First-principles data

formula  space group  method  result
ScAgBa₂O₄  P4/mmm  r2SCAN meta-GGA  rms atomic displacement of silver per Cartesian direction at 298 K 0.103 Å; rms atomic displacement of barium per Cartesian direction at 298 K 0.090 Å; rms atomic displacement of scandium per Cartesian direction at 298 K 0.077 Å; rms atomic displacement of oxygen per Cartesian direction at 298 K 0.108 Å
VIn₂MgO₆  P1  r2SCAN+U  rms atomic displacement of magnesium per Cartesian direction at 298 K 0.074 Å; rms atomic displacement of indium per Cartesian direction at 298 K 0.067 Å; rms atomic displacement of vanadium per Cartesian direction at 298 K 0.063 Å; rms atomic displacement of oxygen per Cartesian direction at 298 K 0.075 Å
LiCrSnS4  Imma  r2SCAN meta-GGA  rms atomic displacement of lithium per Cartesian direction at 298 K 0.123 Å; rms atomic displacement of chromium per Cartesian direction at 298 K 0.080 Å; rms atomic displacement of tin per Cartesian direction at 298 K 0.088 Å; rms atomic displacement of sulfur per Cartesian direction at 298 K 0.087 Å
SnMgSe₂  R3̄m  r2SCAN meta-GGA  rms atomic displacement of magnesium per Cartesian direction at 298 K 0.120 Å; rms atomic displacement of tin per Cartesian direction at 298 K 0.130 Å; rms atomic displacement of selenium per Cartesian direction at 298 K 0.111 Å
Sn₂RuNiNb₂  I4̄2d  r2SCAN meta-GGA  rms atomic displacement of niobium per Cartesian direction at 298 K 0.062 Å; rms atomic displacement of nickel per Cartesian direction at 298 K 0.067 Å; rms atomic displacement of ruthenium per Cartesian direction at 298 K 0.059 Å; rms atomic displacement of tin per Cartesian direction at 298 K 0.066 Å
ScAuSrS₃  P2₁/m  r2SCAN meta-GGA  rms atomic displacement of strontium per Cartesian direction at 298 K 0.119 Å; rms atomic displacement of gold per Cartesian direction at 298 K 0.103 Å; rms atomic displacement of scandium per Cartesian direction at 298 K 0.093 Å; rms atomic displacement of sulfur per Cartesian direction at 298 K 0.096 Å
RhCa₂SbO₆  P2₁/c  r2SCAN meta-GGA  rms atomic displacement of calcium per Cartesian direction at 298 K 0.078 Å; rms atomic displacement of rhodium per Cartesian direction at 298 K 0.051 Å; rms atomic displacement of antimony per Cartesian direction at 298 K 0.052 Å; rms atomic displacement of oxygen per Cartesian direction at 298 K 0.080 Å
TaBaF₇  P2₁/m  r2SCAN meta-GGA  rms atomic displacement of barium per Cartesian direction at 298 K 0.100 Å; rms atomic displacement of tantalum per Cartesian direction at 298 K 0.091 Å; rms atomic displacement of fluorine per Cartesian direction at 298 K 0.147 Å
Ba₅As₃O₁₂Cl apatite  -  r2SCAN meta-GGA  rms atomic displacement of barium per Cartesian direction at 298 K 0.096 Å; rms atomic displacement of arsenic per Cartesian direction at 298 K 0.083 Å; rms atomic displacement of oxygen per Cartesian direction at 298 K 0.123 Å; rms atomic displacement of chlorine per Cartesian direction at 298 K 0.120 Å
CaNi₃C₄O₁₂  R32  r2SCAN+U  rms atomic displacement of calcium per Cartesian direction at 298 K 0.092 Å; rms atomic displacement of nickel per Cartesian direction at 298 K 0.076 Å; rms atomic displacement of carbon per Cartesian direction at 298 K 0.079 Å; rms atomic displacement of oxygen per Cartesian direction at 298 K 0.104 Å
RhFeF₆  R3̄  r2SCAN+U  rms atomic displacement of iron per Cartesian direction at 298 K 0.071 Å; rms atomic displacement of rhodium per Cartesian direction at 298 K 0.065 Å; rms atomic displacement of fluorine per Cartesian direction at 298 K 0.099 Å
ScYO₃  P6₃cm  r2SCAN meta-GGA  rms atomic displacement of yttrium per Cartesian direction at 298 K 0.064 Å; rms atomic displacement of scandium per Cartesian direction at 298 K 0.062 Å; rms atomic displacement of oxygen per Cartesian direction at 298 K 0.074 Å
AlCr₂TiC₂  P6₃/mmc  r2SCAN meta-GGA  rms atomic displacement of titanium per Cartesian direction at 298 K 0.050 Å; rms atomic displacement of chromium per Cartesian direction at 298 K 0.055 Å; rms atomic displacement of aluminum per Cartesian direction at 298 K 0.075 Å; rms atomic displacement of carbon per Cartesian direction at 298 K 0.059 Å
CrPb₂O₅  C2/m  r2SCAN meta-GGA  rms atomic displacement of lead per Cartesian direction at 298 K 0.129 Å; rms atomic displacement of chromium per Cartesian direction at 298 K 0.117 Å; rms atomic displacement of oxygen per Cartesian direction at 298 K 0.161 Å
AgVO3  R-3  r2SCAN meta-GGA  rms atomic displacement of silver per Cartesian direction at 298 K 0.118 Å; rms atomic displacement of vanadium per Cartesian direction at 298 K 0.093 Å; rms atomic displacement of oxygen per Cartesian direction at 298 K 0.108 Å
L11 PtCu  R-3m  r2SCAN meta-GGA  rms atomic displacement of platinum per Cartesian direction at 298 K 0.064 Å; rms atomic displacement of copper per Cartesian direction at 298 K 0.086 Å
Ni₂K₃F₇  I4/mmm  r2SCAN+U  rms atomic displacement of potassium per Cartesian direction at 298 K 0.115 Å; rms atomic displacement of nickel per Cartesian direction at 298 K 0.074 Å; rms atomic displacement of fluorine per Cartesian direction at 298 K 0.114 Å
RbIn3Cr2O8(OH)6  R-3m  r2SCAN meta-GGA  rms atomic displacement of rubidium per Cartesian direction at 298 K 0.130 Å; rms atomic displacement of indium per Cartesian direction at 298 K 0.092 Å; rms atomic displacement of chromium per Cartesian direction at 298 K 0.096 Å; rms atomic displacement of oxygen per Cartesian direction at 298 K 0.123 Å; rms atomic displacement of hydrogen per Cartesian direction at 298 K 0.172 Å
FeZnAgF₆  P3̄1c  r2SCAN+U  rms atomic displacement of silver per Cartesian direction at 298 K 0.130 Å; rms atomic displacement of zinc per Cartesian direction at 298 K 0.122 Å; rms atomic displacement of iron per Cartesian direction at 298 K 0.113 Å; rms atomic displacement of fluorine per Cartesian direction at 298 K 0.143 Å
CdCa₂As₂  Cmc2₁  r2SCAN+rVV10  rms atomic displacement of calcium per Cartesian direction at 298 K 0.113 Å; rms atomic displacement of cadmium per Cartesian direction at 298 K 0.105 Å; rms atomic displacement of arsenic per Cartesian direction at 298 K 0.102 Å
CaAg2ZnF8  P-1  r2SCAN meta-GGA  rms atomic displacement of silver per Cartesian direction at 298 K 0.104 Å; rms atomic displacement of calcium per Cartesian direction at 298 K 0.123 Å; rms atomic displacement of zinc per Cartesian direction at 298 K 0.104 Å; rms atomic displacement of fluorine per Cartesian direction at 298 K 0.151 Å
Ni₅Ca₆O₁₅  P2₁  r2SCAN+U  rms atomic displacement of calcium per Cartesian direction at 298 K 0.085 Å; rms atomic displacement of nickel per Cartesian direction at 298 K 0.063 Å; rms atomic displacement of oxygen per Cartesian direction at 298 K 0.085 Å
LiNbO2  R3m  r2SCAN meta-GGA  rms atomic displacement of lithium per Cartesian direction at 298 K 0.120 Å; rms atomic displacement of niobium per Cartesian direction at 298 K 0.048 Å; rms atomic displacement of oxygen per Cartesian direction at 298 K 0.065 Å
Sr3GaRhO6  R-3c  r2SCAN meta-GGA  rms atomic displacement of strontium per Cartesian direction at 298 K 0.075 Å; rms atomic displacement of gallium per Cartesian direction at 298 K 0.068 Å; rms atomic displacement of rhodium per Cartesian direction at 298 K 0.055 Å; rms atomic displacement of oxygen per Cartesian direction at 298 K 0.087 Å